Simulation summary

r2SCAN run on rhombohedral YScAl2N4 in R3m, No. 160 finished: density = 4.769 g/cm³, average nearest-neighbor distance = 2.171 angstrom, unit cell dimension a = 3.109 angstrom, lattice parameter c = 60.87 angstrom, ⟨d⟩ from the Al site to its 6 NNs = 2.123 angstrom
PBEsol run on CrCl3 in Pm-3m finished: density = 3.494 g/cm³, average nearest-neighbor distance = 2.985 angstrom, unit cell dimension a = 4.222 angstrom, ⟨d⟩ from the Cl site to its 12 NNs = 2.985 angstrom; vs expt.: CrCl3 (hexagonal): density = 2.87 g/cm³ (298 K)